Calculated properties

Task: estimate the DFT (PBEsol) result for Rh2W5Ta in P-4m2 (remark: without LO-TO splitting).
Answer: highest phonon wavenumber at q = 0 (without LO–TO splitting) 274 1/cm

Task: estimate the PET-MAD-S 1.6 (machine-learned potential) result for Sn2Rh in Fm-3m (+2% biaxial strain in the (001) plane, other dimensions held) (remark: without LO-TO splitting).
Answer: highest phonon wavenumber at q = 0 (without LO–TO splitting) 148 1/cm

Task: estimate the PET-OMat-S (machine-learned potential) result for AlCuRu2 in Fm-3m (remark: without LO-TO splitting).
Answer: highest phonon wavenumber at q = 0 (without LO–TO splitting) 316 1/cm

Task: estimate the DFT (r2SCAN) result for Ga2Ti6C in P4/mmm (-2% uniaxial strain along [001]) (remark: without LO-TO splitting).
Answer: highest phonon wavenumber at q = 0 (without LO–TO splitting) 688 1/cm

Q: What does PET-OMAD-S (machine-learned potential) give for Ti2VCN2 in Imm2 (remark: without LO-TO splitting)?
A: The highest phonon wavenumber at q = 0 (without LO–TO splitting) is 692 1/cm.

Q: What does DFT (PBEsol) give for Ta2Hf3Sc in P-62m (remark: without LO-TO splitting)?
A: The highest phonon wavenumber at q = 0 (without LO–TO splitting) is 201 1/cm.

Task: estimate the r2SCAN+D3(BJ) result for Al3VO4Cl4 in Fmm2 (on the lattice of Sc3VO4Cl4) (remark: without LO-TO splitting).
Answer: highest phonon wavenumber at q = 0 (without LO–TO splitting) 607 1/cm

Q: What does DFT (PBEsol) give for Zn2CdBeS4 in R3m (+3% biaxial strain in the (0001) plane, other dimensions held) (remark: without LO-TO splitting)?
A: The highest phonon wavenumber at q = 0 (without LO–TO splitting) is 578 1/cm.

Task: estimate the PET-OMAD-S (machine-learned potential) result for CsGeH3 in R3m (remark: without LO-TO splitting).
Answer: highest phonon wavenumber at q = 0 (without LO–TO splitting) 1687 1/cm

Q: What does DFT (r2SCAN) give for TiTa2 in I4/mmm (remark: without LO-TO splitting)?
A: The highest phonon wavenumber at q = 0 (without LO–TO splitting) is 209 1/cm.

Q: What does MEAM (force field) give for PdV8 in I4/mmm (at 1.5 GPa) (remark: without LO-TO splitting)?
A: The highest phonon wavenumber at q = 0 (without LO–TO splitting) is 266 1/cm.

Q: What does HSE06+D3(BJ) give for AuBrCl in P2_1/m (remark: without LO-TO splitting)?
A: The highest phonon wavenumber at q = 0 (without LO–TO splitting) is 246 1/cm.

Q: What does DFT (PBEsol) give for manganese (Mn) in R-3m (remark: without LO-TO splitting)?
A: The highest phonon wavenumber at q = 0 (without LO–TO splitting) is 294 1/cm.

Q: What does DFT (PBEsol) give for GaInSb2 in Pmm2 (remark: without LO-TO splitting)?
A: The highest phonon wavenumber at q = 0 (without LO–TO splitting) is 156 1/cm.

Q: What does DFT (PBEsol) give for chromium(II) selenide (CrSe) in P6_3/mmc (remark: not the ground state; without LO-TO splitting)?
A: The highest phonon wavenumber at q = 0 (without LO–TO splitting) is 228 1/cm.

Task: estimate the hybrid DFT (HSE06) result for Ga2CoNb in P4/mmm (remark: without LO-TO splitting).
Answer: highest phonon wavenumber at q = 0 (without LO–TO splitting) 246 1/cm